Relaxed structures from a DFT study of these cases:
- B on Si's site with added H near the interface of Si4O5N2 on Si(001)
- B on Si's site near the interface of Si4O5N2 on Si(001)

They can include metastable forms and reference structures, such as a clean host or a free molecule. Learned potentials proposed many of the starting structures, and made any amorphous part.

A periodic cell (BH7N22O54Si153, charge +2), relaxed in r2SCAN:
237
Lattice="11.5491 0 0 0 11.5491 0 -0.5436 -0.5228 28.8671" pbc="T T T"
O 10.923 7.298 0.147
O 0.4 11.351 0.327
O 3.311 11.329 0.351
Si 10.302 11.423 0.486
Si 2.206 3.555 0.632
Si 9.306 3.849 0.557
O 5.161 6.025 0.602
Si 4.588 7.539 0.648
Si 4.96 11.261 0.61
Si 5.206 3.283 0.805
Si 9.477 7.445 0.979
Si 2.282 7.591 1.004
Si 1.851 11.354 1.129
Si 9.56 1.794 1.819
O 5.56 8.08 1.844
Si 5.479 5.234 2.04
Si 1.797 5.527 2.026
Si 9.545 9.575 1.961
Si 5.495 1.467 2.143
Si 1.835 1.84 2.248
Si 9.383 5.523 2.228
Si 5.537 9.665 2.302
Si 1.817 9.411 2.393
Si 7.588 1.723 3.273
Si 11.348 1.862 3.417
Si 7.397 5.604 3.42
Si 11.404 5.557 3.425
Si 7.618 9.658 3.403
Si 3.649 5.551 3.504
Si 11.329 9.467 3.515
Si 3.701 1.724 3.63
Si 3.682 9.567 3.75
Si 7.494 3.656 4.747
Si 7.496 7.612 4.715
Si 7.582 -0.062 4.838
Si 11.353 7.5 4.818
Si 11.354 11.45 4.808
Si 3.692 3.686 4.929
Si 11.37 3.709 4.873
Si 3.696 7.504 4.884
Si 3.64 11.446 5.069
Si 9.402 7.539 6.144
Si 5.656 -0.112 6.24
Si 9.464 -0.098 6.221
Si 1.739 3.685 6.244
Si 5.638 3.677 6.224
Si 9.408 3.705 6.177
Si 1.73 7.54 6.191
Si 5.635 7.559 6.191
Si 1.661 -0.104 6.27
Si 1.705 9.476 7.549
Si 9.433 9.478 7.53
Si 1.714 1.792 7.634
Si 5.617 1.783 7.615
Si 9.439 1.807 7.597
Si 1.734 5.631 7.585
Si 5.632 5.631 7.563
Si 9.411 5.635 7.552
Si 5.607 9.486 7.562
Si 3.67 1.768 8.941
Si 3.683 5.641 8.925
Si 11.345 5.642 8.935
Si 3.642 9.501 8.884
Si 7.518 9.488 8.928
Si 11.348 9.492 8.918
Si 7.521 1.784 8.977
Si 11.35 1.794 8.977
Si 7.52 5.639 8.958
Si -0.184 -0.15 10.32
Si 3.647 -0.158 10.293
Si 7.502 -0.152 10.324
Si -0.188 3.713 10.312
Si 3.666 3.695 10.282
Si 7.5 3.716 10.317
Si -0.181 7.589 10.284
Si 3.642 7.598 10.264
Si 7.502 7.577 10.301
Si 9.43 3.687 11.65
Si 5.549 7.644 11.645
Si 9.445 7.621 11.632
Si 1.751 -0.156 11.698
Si 5.548 -0.153 11.676
Si 9.434 -0.145 11.676
Si 1.753 3.671 11.662
Si 5.566 3.722 11.676
Si 1.737 7.564 11.677
Si 5.436 5.711 12.947
Si 9.478 5.66 12.89
Si 5.537 1.774 13.025
Si 9.414 1.771 13.039
Si 1.742 5.593 12.993
Si 1.742 1.764 13.076
Si 1.793 9.474 13.082
Si 5.599 9.524 13.11
Si 9.428 9.506 13.069
Si 7.48 5.823 14.059
Si -0.201 5.491 14.314
Si -0.217 1.677 14.421
Si 7.462 1.745 14.387
Si -0.175 9.413 14.395
Si 3.665 1.81 14.474
Si 3.579 5.664 14.477
Si 3.702 9.445 14.525
Si 7.54 9.639 14.517
Si 7.224 3.892 15.249
Si -0.038 7.412 15.616
Si 7.483 7.579 15.616
Si -0.19 -0.248 15.802
Si 3.746 -0.124 15.808
Si 11.094 3.58 15.763
Si 3.616 3.731 15.892
Si 7.624 0.002 16.048
Si 3.572 7.533 15.98
Si 8.948 3.88 16.706
Si 5.614 4.483 16.831
Si 9.488 7.111 16.773
B 1.637 7.664 16.835
Si 1.759 0.137 17.011
H 1.776 1.634 17.026
Si 5.701 6.852 16.992
O 0.511 3.727 17.079
Si 5.591 -0.035 17.307
N 9.247 5.439 17.364
Si 9.682 -0.04 17.483
O 8.268 2.759 17.748
Si 2.03 3.969 17.661
H 2.191 5.446 17.911
O 1.34 8.096 18.061
O 5.393 10.113 18.194
N 5.653 1.351 18.418
O 6.05 3.977 18.364
N 9.77 7.624 18.416
O 9.472 10.224 18.448
O 10.233 1.128 18.518
O 6.253 6.989 18.531
Si 6.891 2.605 18.614
Si 9.662 5.985 18.919
Si 1.861 -0.05 19.346
O 11.082 5.396 19.406
Si 9.387 8.932 19.426
O 3.416 8.668 19.481
Si 4.443 9.932 19.528
N 3.577 -0.111 19.595
Si 1.803 8.433 19.6
Si 4.564 1.302 19.795
N 1.068 1.489 19.899
Si 1.996 3.028 19.911
Si 7.124 7.058 19.904
Si 10.886 1.34 20.014
N 7.803 8.655 20.017
N 1.194 10.011 20.044
O 7.415 2.313 20.104
N 8.461 5.905 20.107
N 3.523 2.518 20.549
O 1.323 7.112 20.474
Si 0.441 5.7 20.715
O 7.566 -0.311 20.793
O 1.381 4.327 20.803
O 10.382 9.04 20.755
O 5.412 9.684 20.795
O 10.626 0.013 20.892
O 10.174 2.518 20.875
H 6.137 6.835 20.959
Si 7.017 9.739 21.067
Si 7.069 1.176 21.235
Si -0.095 10.209 21.177
N 5.387 1.138 21.348
Si 9.032 5.644 21.708
N 10.785 5.872 21.98
H 2.906 0.534 22.076
Si 3.899 1.611 22.072
Si 9.283 2.675 22.248
O 8.652 4.159 22.217
O 8.031 1.647 22.443
O 8.13 6.707 22.538
O 7.318 9.275 22.602
O 0.55 10.383 22.663
Si 7.248 7.815 23.308
O 5.661 7.42 23.362
O 10.21 2.448 23.544
O 3.97 2.046 23.642
H 1.284 4.731 23.724
Si 10.987 6.168 23.68
O 10.824 7.753 24.037
Si 1.026 10.895 24.156
H 7.085 4.381 24.317
N 0.88 5.466 24.291
O 3.244 8.094 24.331
O 2.537 -0.071 24.359
O 9.672 5.544 24.428
O 0.079 0.56 24.634
Si 4.723 7.511 24.677
Si 3.599 1.036 24.906
Si 10.503 1.672 24.926
N 7.855 7.747 24.911
N 0.895 9.486 25.116
N 7.128 4.949 25.153
Si 8.407 6.082 25.294
Si 10.921 8.755 25.317
O 4.932 0.27 25.421
O 4.613 6.026 25.365
O 9.804 9.916 25.417
Si 2.211 8.503 25.535
O 9.219 0.926 25.581
N 5.395 8.616 25.818
Si 1.362 5.552 25.948
O 10.998 2.791 25.973
Si 7.078 8.829 26.024
N 7.289 10.552 26.023
O 3.045 1.945 26.129
Si 5.75 5.144 26.148
O 1.826 7.078 26.212
Si 8.918 11.021 26.221
O 2.488 4.469 26.386
Si 5.951 -0.081 26.646
O 10.891 7.911 26.695
O 2.97 9.377 26.657
N 5.111 3.672 26.783
N 8.884 6.144 26.926
Si 3.416 3.287 26.991
N 0.021 5.258 27.001
Si 4.468 9.1 27.163
O 6.51 1.295 27.305
Si -0.387 3.622 27.336
O 6.302 6.025 27.411
Si 10.47 6.512 27.404
O 7.472 8.377 27.545
O 9.249 11.024 27.822
Si 6.095 2.754 27.908
Si 7.639 6.788 27.923
N 5.109 10.541 27.881
O 0.729 2.827 28.191
O 4.395 7.898 28.229
O 9.912 3.606 28.337
O 7.441 3.451 28.474
H 1.211 7.323 28.522
N 3.201 2.986 28.722

A periodic cell (BH7N22O54Si153, charge +1, net moment 1 μB), relaxed in r2SCAN:
237
Lattice="11.5491 0 0 0 11.5491 0 -0.5436 -0.5228 28.8671" pbc="T T T"
O 10.914 7.293 0.148
O 3.307 11.327 0.338
O 0.398 11.351 0.312
Si 10.301 11.421 0.493
Si 2.198 3.56 0.646
Si 9.301 3.846 0.559
O 5.157 6.025 0.595
Si 4.579 7.536 0.65
Si 4.952 11.255 0.621
Si 5.198 3.284 0.815
Si 9.471 7.444 0.986
Si 2.277 7.588 1.009
Si 1.848 11.353 1.124
Si 9.56 1.791 1.812
O 5.555 8.074 1.842
Si 5.475 5.234 2.037
Si 1.794 5.527 2.025
Si 9.549 9.576 1.956
Si 5.489 1.462 2.137
Si 1.837 1.833 2.24
Si 9.381 5.518 2.223
Si 5.535 9.663 2.294
Si 1.818 9.416 2.384
Si 7.585 1.72 3.265
Si 11.35 1.859 3.413
Si 7.394 5.601 3.414
Si 11.402 5.555 3.424
Si 7.618 9.652 3.392
Si 3.649 5.553 3.503
Si 11.333 9.458 3.511
Si 3.699 1.721 3.631
Si 3.685 9.564 3.745
Si 7.495 3.65 4.738
Si 7.497 7.607 4.704
Si 7.582 -0.068 4.824
Si 11.355 7.496 4.81
Si 11.358 11.446 4.793
Si 3.696 3.683 4.922
Si 11.373 3.704 4.865
Si 3.697 7.504 4.876
Si 3.643 11.443 5.062
Si 9.404 7.529 6.133
Si 9.47 -0.107 6.204
Si 1.742 3.681 6.24
Si 5.643 3.671 6.219
Si 9.41 3.701 6.168
Si 1.732 7.531 6.185
Si 5.639 7.551 6.183
Si 5.661 11.425 6.232
Si 1.664 -0.114 6.261
Si 9.415 5.631 7.543
Si 1.708 9.468 7.539
Si 9.441 9.469 7.511
Si 1.719 1.783 7.621
Si 5.627 1.771 7.604
Si 9.447 1.797 7.579
Si 1.74 5.627 7.58
Si 5.643 5.625 7.556
Si 5.615 9.472 7.554
Si 3.678 1.755 8.926
Si 3.693 5.635 8.918
Si 11.348 5.636 8.928
Si 3.647 9.487 8.873
Si 7.535 9.471 8.913
Si 11.351 9.478 8.904
Si 7.534 1.769 8.963
Si 11.355 1.781 8.963
Si 7.529 5.634 8.954
Si -0.182 -0.165 10.305
Si 3.657 -0.173 10.278
Si 7.522 -0.173 10.305
Si -0.184 3.702 10.296
Si 3.682 3.682 10.264
Si 7.519 3.701 10.299
Si -0.178 7.584 10.281
Si 3.654 7.591 10.264
Si 7.523 7.572 10.303
Si 5.569 -0.183 11.646
Si 1.763 3.665 11.631
Si 5.587 3.706 11.649
Si 9.442 3.671 11.642
Si 9.462 7.602 11.65
Si 5.566 7.651 11.636
Si 1.756 -0.183 11.673
Si 9.444 -0.175 11.671
Si 1.741 7.562 11.668
Si 9.5 5.629 12.903
Si 5.494 5.701 12.908
Si 1.742 1.749 13.03
Si 5.585 1.741 12.978
Si 9.415 1.747 13.024
Si 1.746 5.581 12.969
Si 1.797 9.47 13.087
Si 5.602 9.524 13.122
Si 9.446 9.493 13.089
Si 7.504 5.803 14.066
Si -0.173 5.501 14.327
Si -0.209 1.677 14.384
Si 7.473 1.727 14.384
Si 3.696 1.783 14.373
Si 3.623 5.715 14.383
Si -0.156 9.38 14.416
Si 3.699 9.432 14.543
Si 7.546 9.619 14.524
Si 7.297 3.869 15.277
Si 7.514 7.559 15.628
Si 3.681 3.745 15.702
Si 0.041 7.394 15.656
Si -0.204 -0.241 15.794
Si 3.746 -0.094 15.799
Si 11.197 3.563 15.773
Si 3.531 7.506 15.965
Si 7.614 -0.012 16.06
Si 9.022 3.866 16.751
Si 5.623 4.476 16.826
Si 9.538 7.106 16.767
H 1.711 1.74 16.944
Si 1.742 0.114 17.01
Si 1.713 3.453 16.955
Si 5.687 6.852 16.96
B 1.648 7.287 16.983
Si 5.575 -0.025 17.323
H 1.709 6.104 17.338
N 9.27 5.437 17.378
Si 9.677 -0.042 17.487
O 8.291 2.765 17.788
O 1.382 8.249 18.019
O 5.351 10.126 18.209
N 5.64 1.361 18.441
O 6.042 3.973 18.362
N 9.783 7.62 18.427
O 10.245 1.117 18.538
O 1.989 3.613 18.54
O 6.242 6.988 18.509
O 9.479 10.224 18.456
Si 6.892 2.611 18.625
Si 9.663 5.987 18.931
Si 1.838 -0.022 19.39
O 11.065 5.354 19.432
Si 9.389 8.927 19.426
N 3.553 -0.089 19.611
Si 1.771 8.447 19.559
O 3.399 8.683 19.572
Si 4.416 9.943 19.555
Si 4.541 1.325 19.814
Si 7.108 7.069 19.882
N 1.031 1.493 19.968
N 7.794 8.666 20.006
N 1.164 10.045 20.045
Si 10.848 1.327 20.052
O 7.4 2.327 20.122
Si 1.922 3.027 20.07
N 8.446 5.915 20.107
O 1.292 7.115 20.458
N 3.481 2.523 20.604
Si 0.419 5.715 20.734
O 7.563 -0.295 20.802
O 10.369 9.038 20.767
O 5.411 9.718 20.808
O 10.58 0.01 20.938
O 10.139 2.519 20.893
O 1.336 4.328 20.928
H 6.122 6.855 20.941
Si 7.017 9.75 21.064
Si 7.054 1.186 21.248
Si -0.113 10.211 21.188
N 5.372 1.156 21.359
Si 9.009 5.659 21.71
N 10.755 5.897 21.988
H 2.914 0.51 22.106
Si 3.889 1.605 22.101
O 8.629 4.173 22.225
Si 9.253 2.688 22.269
O 8.002 1.662 22.466
O 8.102 6.712 22.543
O 7.318 9.284 22.599
O 0.543 10.378 22.672
Si 7.232 7.828 23.31
O 5.644 7.439 23.363
O 10.186 2.46 23.558
O 3.954 2.049 23.666
H 1.298 4.784 23.699
Si 10.966 6.181 23.685
O 10.801 7.766 24.044
Si 1.011 10.895 24.164
H 7.068 4.397 24.313
N 0.861 5.478 24.291
O 3.229 8.1 24.336
O 2.52 -0.067 24.377
O 9.656 5.553 24.436
O 0.06 0.562 24.624
Si 4.71 7.52 24.682
Si 3.583 1.037 24.929
Si 10.491 1.677 24.934
N 7.84 7.757 24.913
N 0.881 9.489 25.127
N 7.113 4.957 25.154
Si 8.39 6.091 25.299
Si 10.906 8.761 25.327
O 4.918 0.269 25.43
O 4.602 6.032 25.363
O 9.792 9.925 25.424
Si 2.199 8.507 25.544
O 9.209 0.932 25.591
N 5.382 8.623 25.822
Si 1.349 5.555 25.948
O 11.005 2.789 25.977
Si 7.065 8.835 26.03
N 7.277 10.558 26.026
O 3.031 1.946 26.148
Si 5.736 5.149 26.152
O 1.816 7.079 26.217
Si 8.905 11.026 26.232
O 2.476 4.471 26.379
Si 5.94 -0.078 26.657
O 10.879 7.913 26.7
O 2.96 9.382 26.661
N 5.099 3.677 26.786
N 8.87 6.152 26.929
Si 3.403 3.294 27.005
N 0.008 5.259 26.996
Si 4.457 9.104 27.171
O 6.497 1.302 27.305
Si -0.393 3.622 27.341
O 6.292 6.034 27.409
Si 10.458 6.512 27.407
O 7.46 8.382 27.548
O 9.236 11.024 27.828
Si 6.082 2.759 27.916
Si 7.628 6.793 27.932
N 5.104 10.541 27.886
O 0.722 2.835 28.2
O 4.383 7.895 28.225
O 9.895 3.603 28.322
O 7.431 3.454 28.476
H 1.207 7.314 28.525
N 3.192 2.996 28.728

A periodic cell (BH7N22O54Si153, charge +1, net moment 1 μB), relaxed in r2SCAN:
237
Lattice="11.5491 0 0 0 11.5491 0 -0.5436 -0.5228 28.8671" pbc="T T T"
O 10.921 7.297 0.146
O 0.399 11.349 0.313
O 3.308 11.324 0.336
Si 10.302 11.419 0.489
Si 2.204 3.556 0.639
Si 9.306 3.844 0.56
O 5.156 6.025 0.596
Si 4.581 7.537 0.649
Si 4.954 11.255 0.615
Si 5.204 3.283 0.813
Si 9.477 7.445 0.984
Si 2.278 7.591 1.008
Si 1.849 11.352 1.124
Si 9.56 1.79 1.812
O 5.555 8.077 1.843
Si 5.475 5.234 2.038
Si 1.794 5.526 2.021
Si 9.547 9.576 1.957
Si 5.489 1.461 2.138
Si 1.835 1.834 2.239
Si 9.381 5.519 2.224
Si 5.534 9.665 2.296
Si 1.816 9.417 2.388
Si 7.584 1.721 3.268
Si 11.348 1.86 3.414
Si 7.394 5.605 3.417
Si 11.401 5.558 3.425
Si 7.616 9.655 3.397
Si 3.647 5.555 3.503
Si 11.329 9.462 3.515
Si 3.697 1.723 3.63
Si 3.683 9.568 3.747
Si 7.491 3.653 4.741
Si 7.493 7.61 4.711
Si 7.578 -0.064 4.83
Si 11.348 7.499 4.816
Si 11.351 11.45 4.8
Si 3.69 3.686 4.923
Si 11.368 3.706 4.867
Si 3.692 7.508 4.88
Si 3.636 11.448 5.065
Si 9.398 7.536 6.144
Si 9.462 -0.101 6.216
Si 1.735 3.685 6.241
Si 5.635 3.676 6.221
Si 9.405 3.703 6.173
Si 1.726 7.538 6.19
Si 5.632 7.557 6.189
Si 5.652 11.434 6.237
Si 1.657 -0.106 6.266
Si 1.697 9.477 7.545
Si 9.428 9.476 7.53
Si 1.709 1.79 7.629
Si 5.615 1.78 7.611
Si 9.435 1.804 7.593
Si 1.731 5.63 7.584
Si 5.632 5.629 7.561
Si 9.406 5.632 7.551
Si 5.603 9.483 7.56
Si 3.666 1.766 8.936
Si 3.681 5.638 8.924
Si 11.341 5.639 8.935
Si 3.635 9.499 8.879
Si 7.514 9.485 8.929
Si 11.345 9.49 8.918
Si 7.517 1.783 8.976
Si 11.347 1.792 8.975
Si 7.517 5.636 8.959
Si -0.19 -0.151 10.321
Si 3.642 -0.161 10.288
Si 7.498 -0.154 10.326
Si -0.192 3.71 10.313
Si 3.665 3.691 10.281
Si 7.497 3.712 10.319
Si -0.187 7.587 10.286
Si 3.638 7.599 10.261
Si 7.498 7.574 10.304
Si 5.542 7.643 11.642
Si 9.441 7.616 11.636
Si 1.749 -0.16 11.695
Si 5.54 -0.155 11.673
Si 9.43 -0.147 11.681
Si 1.751 3.667 11.659
Si 5.561 3.72 11.677
Si 9.427 3.686 11.653
Si 1.735 7.559 11.675
Si 5.439 5.711 12.947
Si 9.472 5.657 12.898
Si 5.534 1.769 13.026
Si 9.41 1.772 13.045
Si 1.736 5.588 12.995
Si 1.738 1.761 13.077
Si 1.787 9.471 13.081
Si 5.595 9.523 13.11
Si 9.424 9.503 13.074
Si 7.474 5.823 14.06
Si -0.202 5.485 14.316
Si -0.218 1.676 14.421
Si 7.455 1.747 14.386
Si -0.176 9.409 14.393
Si 3.662 1.807 14.472
Si 3.577 5.662 14.472
Si 3.697 9.44 14.523
Si 7.534 9.636 14.517
Si 7.226 3.893 15.255
Si -0.045 7.408 15.619
Si 7.481 7.578 15.623
Si -0.196 -0.251 15.802
Si 3.743 -0.128 15.807
Si 11.087 3.575 15.77
Si 3.615 3.73 15.891
Si 7.62 0.001 16.048
Si 3.565 7.528 15.979
Si 8.947 3.879 16.703
Si 5.61 4.481 16.83
Si 9.484 7.112 16.771
B 1.634 7.66 16.829
Si 1.755 0.134 17.006
H 1.777 1.631 17.032
Si 5.696 6.848 16.99
O 0.509 3.721 17.086
Si 5.589 -0.037 17.303
N 9.241 5.44 17.368
Si 9.677 -0.042 17.478
Si 2.031 3.966 17.657
O 8.267 2.757 17.753
H 2.19 5.441 17.919
O 1.337 8.095 18.059
O 5.391 10.112 18.197
N 5.651 1.347 18.42
O 6.045 3.975 18.367
N 9.768 7.623 18.42
O 10.232 1.123 18.52
O 6.245 6.988 18.534
O 9.468 10.226 18.453
Si 6.888 2.605 18.611
Si 9.659 5.984 18.916
Si 1.858 -0.051 19.34
O 11.079 5.393 19.41
Si 9.385 8.931 19.425
O 3.413 8.667 19.486
Si 4.44 9.931 19.527
N 3.573 -0.113 19.598
Si 1.799 8.431 19.595
Si 4.562 1.3 19.793
N 1.066 1.489 19.9
Si 1.995 3.027 19.907
Si 7.122 7.056 19.901
Si 10.885 1.338 20.012
N 7.801 8.653 20.018
N 1.19 10.01 20.041
O 7.409 2.313 20.105
N 8.46 5.904 20.108
N 3.521 2.516 20.55
O 1.32 7.111 20.474
Si 0.439 5.699 20.715
O 7.564 -0.313 20.796
O 1.381 4.327 20.805
O 10.377 9.041 20.758
O 5.408 9.683 20.797
O 10.626 0.015 20.898
O 10.172 2.516 20.875
H 6.139 6.833 20.961
Si 7.014 9.737 21.066
Si 7.065 1.176 21.234
Si -0.096 10.208 21.175
N 5.383 1.135 21.349
Si 9.031 5.644 21.707
N 10.784 5.87 21.982
H 2.902 0.531 22.076
Si 3.895 1.608 22.07
Si 9.28 2.673 22.247
O 8.651 4.158 22.217
O 8.028 1.647 22.443
O 8.13 6.705 22.54
O 7.314 9.273 22.602
O 0.551 10.38 22.662
Si 7.246 7.813 23.308
O 5.66 7.416 23.362
O 10.206 2.446 23.544
O 3.966 2.046 23.641
H 1.275 4.724 23.725
Si 10.985 6.167 23.68
O 10.822 7.752 24.036
Si 1.025 10.893 24.155
H 7.084 4.382 24.317
N 0.879 5.464 24.29
O 3.243 8.09 24.329
O 2.535 -0.07 24.359
O 9.67 5.544 24.43
O 0.076 0.558 24.629
Si 4.722 7.508 24.679
Si 3.598 1.037 24.908
Si 10.502 1.671 24.927
N 7.853 7.747 24.91
N 0.894 9.484 25.114
N 7.126 4.949 25.152
Si 8.405 6.082 25.296
Si 10.919 8.754 25.317
O 4.931 0.27 25.419
O 4.613 6.022 25.364
O 9.803 9.916 25.415
Si 2.21 8.501 25.533
O 9.219 0.924 25.581
N 5.393 8.614 25.817
Si 1.36 5.549 25.948
O 11.002 2.789 25.971
Si 7.075 8.828 26.025
N 7.286 10.551 26.02
O 3.043 1.946 26.128
Si 5.749 5.141 26.151
O 1.823 7.076 26.208
Si 8.915 11.018 26.224
O 2.487 4.467 26.382
Si 5.947 -0.082 26.649
O 10.89 7.909 26.692
O 2.971 9.376 26.651
N 5.109 3.67 26.784
N 8.882 6.145 26.927
Si 3.414 3.286 26.998
N 0.018 5.255 26.998
Si 4.466 9.098 27.164
O 6.505 1.294 27.304
Si -0.388 3.618 27.338
O 6.303 6.026 27.408
Si 10.469 6.511 27.406
O 7.471 8.376 27.543
O 9.245 11.019 27.821
Si 6.091 2.752 27.916
Si 7.638 6.787 27.928
N 5.108 10.539 27.879
O 0.73 2.828 28.19
O 4.39 7.892 28.223
O 9.906 3.602 28.328
O 7.441 3.449 28.471
H 1.211 7.32 28.523
N 3.199 2.987 28.722

A periodic cell (BH7N22O54Si153, charge +1, net moment 1 μB), relaxed in r2SCAN:
237
Lattice="11.5491 0 0 0 11.5491 0 -0.5436 -0.5228 28.8671" pbc="T T T"
O 10.917 7.291 0.157
O 3.306 11.331 0.34
O 0.397 11.355 0.315
Si 9.302 3.844 0.549
Si 10.3 11.422 0.497
O 5.15 6.025 0.596
Si 4.579 7.539 0.648
Si 4.952 11.261 0.616
Si 2.196 3.561 0.652
Si 5.19 3.282 0.815
Si 9.472 7.449 0.992
Si 2.276 7.591 1.008
Si 1.846 11.357 1.126
Si 9.561 1.796 1.812
O 5.558 8.078 1.837
Si 5.473 5.235 2.036
Si 1.797 5.531 2.03
Si 9.549 9.579 1.961
Si 5.49 1.464 2.14
Si 1.836 1.836 2.246
Si 9.387 5.517 2.219
Si 5.536 9.665 2.291
Si 1.816 9.418 2.383
Si 7.586 1.726 3.266
Si 11.349 1.866 3.414
Si 7.398 5.602 3.41
Si 11.403 5.561 3.428
Si 7.618 9.657 3.395
Si 3.652 5.559 3.507
Si 11.333 9.465 3.514
Si 3.7 1.726 3.632
Si 3.684 9.568 3.74
Si 7.496 3.655 4.739
Si 7.499 7.611 4.704
Si 7.583 -0.061 4.824
Si 11.355 7.504 4.815
Si 11.359 11.453 4.793
Si 3.696 3.689 4.923
Si 11.373 3.71 4.868
Si 3.699 7.513 4.879
Si 3.641 11.447 5.058
Si 9.404 7.541 6.138
Si 9.472 -0.097 6.202
Si 1.743 3.689 6.241
Si 5.642 3.679 6.218
Si 9.41 3.705 6.171
Si 1.734 7.543 6.188
Si 5.641 7.563 6.185
Si 5.656 11.434 6.225
Si 1.664 -0.105 6.259
Si 9.415 5.638 7.543
Si 1.71 9.482 7.541
Si 9.441 9.487 7.516
Si 1.722 1.789 7.621
Si 5.618 1.776 7.598
Si 9.448 1.801 7.584
Si 1.742 5.636 7.58
Si 5.64 5.634 7.553
Si 5.615 9.49 7.555
Si 3.675 1.765 8.931
Si 3.693 5.646 8.919
Si 7.526 5.644 8.949
Si 11.35 5.644 8.927
Si 3.648 9.507 8.878
Si 7.532 9.504 8.916
Si 11.354 9.497 8.906
Si 7.523 1.768 8.952
Si 11.361 1.789 8.967
Si -0.172 -0.152 10.318
Si 3.657 -0.155 10.293
Si 7.508 -0.148 10.333
Si -0.175 3.711 10.297
Si 3.678 3.693 10.267
Si 7.506 3.696 10.275
Si -0.175 7.598 10.272
Si 3.657 7.607 10.258
Si 7.519 7.595 10.28
Si 1.767 3.678 11.647
Si 5.588 3.705 11.641
Si 9.425 3.656 11.607
Si 9.453 7.625 11.62
Si 5.575 7.672 11.621
Si 1.763 -0.156 11.701
Si 5.549 -0.158 11.69
Si 9.451 -0.127 11.68
Si 1.743 7.576 11.659
Si 9.456 5.629 12.824
Si 5.515 5.714 12.865
Si 5.556 1.777 13.026
Si 1.76 5.611 12.971
Si 1.748 1.775 13.068
Si 9.45 1.785 13.06
Si 1.814 9.471 13.091
Si 5.58 9.517 13.142
Si 9.419 9.517 13.059
Si 7.505 5.787 14.051
Si -0.234 5.434 14.221
Si 3.683 5.696 14.347
Si 7.483 1.736 14.383
Si -0.171 9.49 14.366
Si -0.178 1.766 14.461
Si 3.67 1.834 14.456
Si 7.54 9.637 14.519
Si 3.685 9.417 14.597
Si 7.338 3.866 15.288
Si -0.273 7.405 15.411
Si 7.504 7.563 15.596
Si -0.189 -0.194 15.811
Si 3.737 -0.096 15.813
Si 3.608 3.829 15.771
Si -0.218 3.68 15.872
H 1.153 7.215 16.048
Si 3.649 7.419 15.996
Si 7.62 -0.005 16.056
Si 9.079 3.866 16.754
Si 5.635 4.449 16.804
Si 9.451 7.093 16.806
Si 1.754 0.209 17.011
H 1.735 1.707 17.033
Si 5.76 6.803 16.966
Si 1.758 4.562 17.118
B 1.946 6.825 17.164
Si 5.581 -0.038 17.313
N 9.274 5.439 17.417
Si 9.677 -0.038 17.487
O 8.311 2.763 17.776
O 1.497 7.641 18.183
O 5.377 10.108 18.201
O 6.053 3.953 18.348
N 5.656 1.343 18.429
N 9.804 7.632 18.424
O 10.236 1.115 18.538
O 6.292 6.968 18.514
O 9.475 10.223 18.454
Si 6.91 2.597 18.61
O 1.994 3.767 18.556
Si 9.711 6 18.957
Si 1.852 -0.072 19.332
Si 9.393 8.933 19.431
O 11.131 5.411 19.459
O 3.435 8.645 19.527
Si 4.437 9.925 19.542
N 3.565 -0.119 19.606
Si 1.833 8.31 19.625
Si 4.543 1.31 19.792
N 1.06 1.483 19.922
Si 7.14 7.054 19.895
Si 10.885 1.311 20.036
Si 1.933 3.045 20.014
N 7.805 8.657 20.013
N 1.183 9.935 19.969
O 7.413 2.31 20.111
N 8.489 5.921 20.125
N 3.491 2.52 20.56
O 1.35 7.087 20.66
O 7.564 -0.31 20.802
Si 0.447 5.682 20.815
O 10.377 9.008 20.768
O 5.416 9.691 20.806
O 10.648 -0.032 20.894
O 10.157 2.479 20.9
H 6.145 6.828 20.943
O 1.325 4.278 20.983
Si 7.019 9.737 21.068
Si -0.066 10.158 21.149
Si 7.052 1.175 21.237
N 5.37 1.148 21.344
Si 9.016 5.638 21.733
N 10.751 5.862 22.027
H 2.896 0.528 22.083
Si 3.881 1.613 22.07
O 8.624 4.147 22.215
Si 9.256 2.664 22.261
O 8.003 1.64 22.459
O 8.1 6.686 22.562
O 7.32 9.266 22.602
O 0.609 10.339 22.626
Si 7.231 7.813 23.318
O 5.643 7.426 23.368
O 3.952 2.049 23.643
O 10.176 2.461 23.565
H 1.254 4.725 23.733
Si 10.96 6.16 23.714
O 10.795 7.745 24.066
Si 1.026 10.876 24.129
H 7.071 4.38 24.337
N 0.862 5.463 24.305
O 3.229 8.094 24.335
O 2.527 -0.073 24.365
O 9.648 5.532 24.459
O 0.052 0.536 24.565
Si 4.708 7.516 24.685
Si 3.587 1.04 24.909
Si 10.507 1.662 24.923
N 7.835 7.75 24.922
N 0.88 9.483 25.112
N 7.108 4.952 25.17
Si 8.384 6.086 25.314
Si 10.908 8.755 25.335
O 4.923 0.278 25.421
O 4.598 6.033 25.377
O 9.79 9.914 25.433
Si 2.196 8.502 25.539
O 9.231 0.927 25.603
N 5.379 8.626 25.82
O 11.053 2.763 25.965
Si 1.348 5.55 25.958
Si 7.062 8.836 26.033
N 7.279 10.56 26.026
O 3.032 1.947 26.132
Si 5.732 5.15 26.165
O 1.812 7.076 26.217
Si 8.908 11.022 26.237
O 2.473 4.468 26.395
Si 5.939 -0.073 26.65
O 10.886 7.914 26.715
O 2.954 9.38 26.657
N 5.094 3.676 26.793
N 8.868 6.157 26.942
Si 3.401 3.286 27.003
N 0.002 5.251 27.002
Si 4.452 9.108 27.167
O 6.5 1.303 27.306
Si -0.394 3.608 27.33
O 6.29 6.036 27.42
Si 10.459 6.511 27.416
O 7.453 8.387 27.554
O 9.231 11.018 27.835
Si 6.076 2.757 27.921
Si 7.624 6.8 27.941
N 5.098 10.548 27.88
O 0.706 2.834 28.219
O 4.38 7.901 28.225
O 9.866 3.571 28.275
O 7.413 3.462 28.498
H 1.207 7.313 28.523
N 3.185 2.986 28.727
